r2SCAN-L run on rhombohedral In6Au2AgNi3Pd3 (#146) finished: electronic DOS in a window of about ±0.4 eV centered on the Fermi energy = 0.482 states/eV per atom
HSE run on trigonal Nb2ScBa3O9 (#164) finished: electronic DOS in a window of about ±0.4 eV centered on the Fermi energy = 0.198 states/eV per atom
r²SCAN run on SnSi5C4Ge2 (Pmm2), B substituting for C (site 1 of 4), 1 in 16 finished: electronic DOS in a window of about ±0.4 eV centered on the Fermi energy = 0.101 states/eV per atom
N12 run on cubic Ru4YLa (#216) finished: electronic DOS in a window of about ±0.4 eV centered on the Fermi energy = 1.393 states/eV per atom
GGA-PBEsol run on hexagonal Ga3Pu (remark: not the ground state) finished: electronic DOS in a window of about ±0.4 eV centered on the Fermi energy = 1.795 states/eV per atom, near-E_F spin polarization = 75.73 %, maximum local spin moment = 4.817 μB
MGGAC run on cubic Ga5CuO8 (#216) finished: electronic DOS in a window of about ±0.4 eV centered on the Fermi energy = 0.461 states/eV per atom, near-E_F spin polarization = -15.43 %, maximum local spin moment = 0.076 μB
OFR2 run on cubic MoWTa2 (#216) finished: electronic DOS in a window of about ±0.4 eV centered on the Fermi energy = 0.746 states/eV per atom
HISS run on monoclinic Ba4Se2IBr (#10), Te at the Se position (site 2 of 2), substituted fraction x = 1/8 finished: electronic DOS in a window of about ±0.4 eV centered on the Fermi energy = 0.414 states/eV per atom
GGA-PBEsol run on tetragonal AgMg2BaGe (#107), Zn at the Ge position, substituted fraction x = 1/5 finished: electronic DOS in a window of about ±0.4 eV centered on the Fermi energy = 0.518 states/eV per atom
PBEsol+SOC run on tetragonal neptunium diarsenide (NpAs2) (#129), neutral vacancy on the Np sublattice, 24-atom supercell finished: electronic DOS in a window of about ±0.4 eV centered on the Fermi energy = 1.464 states/eV per atom, maximum local spin moment = 2.274 μB, maximum absolute site-resolved orbital moment m_orb = 2.911 μB
r²SCAN run on tetragonal W5Ge4Si6 (#107), Mo at the W position (next to 4 Ge and 6 Si), dopant: Mo, 20% finished: electronic DOS in a window of about ±0.4 eV centered on the Fermi energy = 0.145 states/eV per atom
MS-B86bl run on Ca3Au2Zn9 (C2/m) finished: electronic DOS in a window of about ±0.4 eV centered on the Fermi energy = 0.375 states/eV per atom
HISS run on tetragonal dizirconium silicide (Zr2Si) (#140), Nb at the Zr position, substituted fraction x = 1/16 finished: electronic DOS in a window of about ±0.4 eV centered on the Fermi energy = 0.325 states/eV per atom
HISS run on trigonal InPdPtY (#164) finished: electronic DOS in a window of about ±0.4 eV centered on the Fermi energy = 0.444 states/eV per atom
r²SCAN run on Y2Pt3AlSi4 (P-4m2), neutral Pt vacancy (4-fold site), 30-atom cell finished: electronic DOS in a window of about ±0.4 eV centered on the Fermi energy = 0.287 states/eV per atom
AM05 run on FeCoNi4 (Pm) finished: electronic DOS in a window of about ±0.4 eV centered on the Fermi energy = 1.062 states/eV per atom, near-E_F spin polarization = -57.19 %, maximum local spin moment = 2.706 μB
optB88-vdW run on tetragonal ZnRu4Hf5 (#123), neutral vacancy on the Hf sublattice (site 1 of 3), 40-atom supercell finished: electronic DOS in a window of about ±0.4 eV centered on the Fermi energy = 0.366 states/eV per atom
vdW-DF-cx run on tetragonal ZrScSi (#129), neutral vacancy on the Si sublattice, 24-atom supercell finished: electronic DOS in a window of about ±0.4 eV centered on the Fermi energy = 0.904 states/eV per atom
r2SCAN+SOC run on orthorhombic CuBa2O3 (#71), N at the O position (next to 1 Cu), dopant: N, 6.67% (remark: doubtful: the average over energy may be far from the value at the Fermi level itself, and can even change the other way) finished: electronic DOS in a window of about ±0.4 eV centered on the Fermi energy = 0.211 states/eV per atom
HSE run on cubic AuPd7 (#225), Co at the Pd position (next to 2 Au and 10 Pd), dopant: Co, 3.57% finished: electronic DOS in a window of about ±0.4 eV centered on the Fermi energy = 0.565 states/eV per atom, near-E_F spin polarization = -67.71 %, total magnetic moment per cell = 13.27 μB, maximum local spin moment = 2.588 μB
r2SCAN+rVV10 run on tetragonal InCuPd6 (#123) finished: electronic DOS in a window of about ±0.4 eV centered on the Fermi energy = 0.821 states/eV per atom
GGA-PBEsol run on tetragonal Cd2SSe (#141) finished: electronic DOS in a window of about ±0.4 eV centered on the Fermi energy = 0.274 states/eV per atom
LDA run on MgNiAu6 (P4/mmm), neutral Mg-on-Au antisite (site 1 of 2), 32-atom cell finished: electronic DOS in a window of about ±0.4 eV centered on the Fermi energy = 0.470 states/eV per atom
LDA run on hexagonal NiTi5Sb3 (#193), Hf at the Ti position (8-fold site), substituted fraction x = 1/20 finished: electronic DOS in a window of about ±0.4 eV centered on the Fermi energy = 0.837 states/eV per atom